PBEsol on HSE06 geometries predicts that a S_As-H_i pair in zinc-blende gallium arsenide (charge +1, spin 1/2, about C3v symmetry, nucleus: As with 4 Ga at 2.42 to 2.46 Å, 3.64 Å from the atom with the most spin, mean of 3 alike) (remark: this charge is never the stable one) has a ⁷⁵As nuclear quadrupole coupling constant of 10.2 MHz and a ∫(ρ↑ − ρ↓) dV over the atom's Voronoi cell of 0.007 electrons.